Simulation summary

We ran LAK on r²SCAN geometries on an In atom (bonded to 6 O; 3.79 Å from the defect) at an O vacancy (charge +2; the missing O was bonded to 1 In and 3 Zn; nearest metals Zn at 1.9 Å, Zn at 2.1 Å, In at 2.6 Å, Zn at 2.9 Å and Ga at 3.3 Å) in amorphous phase of InGaZnO$_{4}$ (270 K/ps quench) (remark: such values missed their lab check, which had only other elements; a learned potential made the glass; includes a lasting rearrangement of the glass; the sign means little, as η is near 1) and found that its ¹¹⁵In nuclear quadrupole coupling constant (C_Q) is 202 MHz. When an In atom (bonded to 6 O at 2.10 to 2.38 Å) in amorphous InGaO_x (In/Ga = 1/1) (defect-free, quenched sample 3) is calculated with HSE06 on r²SCAN geometries (remark: such values missed their lab check, which had only other elements; a learned potential made the glass), the ¹¹⁵In nuclear quadrupole coupling constant (C_Q) is -200 MHz. When an In atom (neighbours O at 2.06, 2.11, 2.15, 2.21, 2.21 and 2.57 Å; nearest metal In at 3.20 Å; 2.77 Å from the defect) at interstitial H (charge +1; as a hydroxyl; nearest metals In at 2.6 Å, In at 2.6 Å, In at 2.8 Å, In at 2.8 Å and In at 3.5 Å) in amorphous In2O3 is calculated with HSE06 on r²SCAN geometries (remark: such values missed their lab check, which had only other elements; a learned potential made the glass; the sign means little, as η is near 1), the ¹¹⁵In nuclear quadrupole coupling constant (C_Q) is 203 MHz and the electric-field-gradient (EFG) asymmetry η is 0.97. When an In atom (neighbours O at 2.05, 2.10, 2.17, 2.18 and 2.20 Å; nearest metal Zn at 3.00 Å; 3.73 Å from the defect) at interstitial H (charge +1; as a hydroxyl; nearest metals Zn at 2.3 Å, Zn at 2.3 Å, Zn at 2.7 Å, Zn at 2.7 Å and Ga at 2.8 Å) in a-In–Ga–Zn–O with cation ratio In:Ga:Zn = 2:1:3 is calculated with LAK on r²SCAN geometries (remark: such values missed their lab check, which had only other elements; a learned potential made the glass), the ¹¹⁵In nuclear quadrupole coupling constant (C_Q) is 33 MHz and the electric-field-gradient (EFG) asymmetry η is 0.79. We ran r2SCAN on an In atom (bonded to 4 O and 1 H; to 5 O without the defect; 2.06 Å from the defect) at an O vacancy holding one H (charge -1; as H on metal; the missing O was bonded to 2 In and 2 Zn; nearest metals Zn at 1.8 Å, Zn at 1.9 Å, In at 2.1 Å, In at 2.5 Å and Zn at 3.6 Å) in a-In–Ga–Zn–O with cation ratio In:Ga:Zn = 4:2:3 (remark: such values missed their lab check, which had only other elements; a learned potential made the glass; it may ionize in a larger cell; metals trap two of the electrons, and in HSE06 such forms are almost never as stable as charge +1; the sign means little, as η is near 1) and found that its ¹¹⁵In nuclear quadrupole coupling constant (C_Q) is 364 MHz and its electric-field-gradient (EFG) asymmetry η is 0.96. We ran HSE06 on r²SCAN geometries on an In atom (bonded to 6 O; 2.56 Å from the defect) at interstitial H (charge +1; as a hydroxyl; nearest metals Zn at 2.2 Å, In at 2.6 Å, In at 2.7 Å, In at 2.8 Å and In at 2.9 Å) in a-In–Ga–Zn–O with cation ratio In:Ga:Zn = 10:1:1 (remark: such values missed their lab check, which had only other elements; a learned potential made the glass) and found that its ¹¹⁵In nuclear quadrupole coupling constant (C_Q) is 207 MHz. When an In atom (bonded to 5 O at 2.05 to 2.28 Å) in a-In–Ga–Zn–O with cation ratio In:Ga:Zn = 2:3:1 (defect-free, quenched sample 2) is calculated with r²SCAN with semicore states (remark: such values missed their lab check, which had only other elements; a learned potential made the glass), the ¹¹⁵In nuclear quadrupole coupling constant (C_Q) is -227 MHz. We ran LAK on r²SCAN geometries on an In atom (bonded to 6 O; to 5 O without the defect; 2.87 Å from the defect) at interstitial H (charge -1; as a hydroxyl; nearest metals In at 2.7 Å, In at 2.8 Å, In at 2.9 Å, Ga at 2.9 Å and Ga at 2.9 Å) in a-In–Ga–Zn–O with cation ratio In:Ga:Zn = 2:1:1 (remark: such values missed their lab check, which had only other elements; a learned potential made the glass; metals trap two of the electrons, and in HSE06 such forms are almost never as stable as charge +1; includes a lasting rearrangement of the glass; the sign means little, as η is near 1) and found that its ¹¹⁵In nuclear quadrupole coupling constant (C_Q) is -246 MHz. When an In atom (bonded to 6 O at 2.11 to 2.53 Å) in amorphous InGaO_x (In/Ga = 3/1) (defect-free, quenched sample 4) is calculated with LAK on r²SCAN geometries (remark: such values missed their lab check, which had only other elements; a learned potential made the glass), the ¹¹⁵In nuclear quadrupole coupling constant (C_Q) is 245 MHz. We ran r2SCAN on an In atom (neighbours O at 2.12, 2.14, 2.15, 2.19 and 2.21 Å; H at 1.95 Å; nearest metal Ga at 3.09 Å; 1.95 Å from the defect) at an O vacancy holding one H (charge +1; as H on metal; the missing O was bonded to 3 In and 1 Ga; nearest metals In at 2.2 Å, In at 2.3 Å, Zn at 2.8 Å, In at 2.8 Å and Ga at 3.3 Å) in a-In–Ga–Zn–O with cation ratio In:Ga:Zn = 4:1:1 (remark: such values missed their lab check, which had only other elements; a learned potential made the glass) and found that its ¹¹⁵In nuclear quadrupole coupling constant (C_Q) is 66 MHz and its electric-field-gradient (EFG) asymmetry η is 0.55. We ran r2SCAN on an In atom (bonded to 4 O; to 5 O without the defect; 3.86 Å from the defect) at an O vacancy holding one H (charge -1; as H on metal; the missing O was bonded to 3 In and 1 Zn; nearest metals In at 1.9 Å, Zn at 2.3 Å, In at 2.3 Å, In at 2.5 Å and In at 3.7 Å) in amorphous In-Ga-Zn oxide (In:Ga:Zn = 5:1:3) (remark: such values missed their lab check, which had only other elements; a learned potential made the glass; it may ionize in a larger cell; metals trap two of the electrons, and in HSE06 such forms are almost never as stable as charge +1) and found that its ¹¹⁵In nuclear quadrupole coupling constant (C_Q) is 285 MHz and its electric-field-gradient (EFG) asymmetry η is 0.57. We ran r2SCAN on an In atom (bonded to 6 O; 3.61 Å from the defect) at an O vacancy holding two H (charge 0; as two H on metals; the missing O was bonded to 4 In; nearest metals In at 2.3 Å, In at 2.6 Å, In at 2.6 Å, In at 2.8 Å and Zn at 3.0 Å) in amorphous InZnO_x (In/Zn = 1/2) (remark: such values missed their lab check, which had only other elements; a learned potential made the glass) and found that its ¹¹⁵In nuclear quadrupole coupling constant (C_Q) is -222 MHz and its electric-field-gradient (EFG) asymmetry η is 0.64.